Simulation summary

formula, symmetry, functional, remark, formation energy [eV/atom]
hexagonal WNi2Al intermetallic, "P63/mmc, #194", HSE06, doubtful: it includes the strain energy of another functional's geometry, -0.10
VCr2, Fd-3m, r²SCAN+rVV10, -, 0.22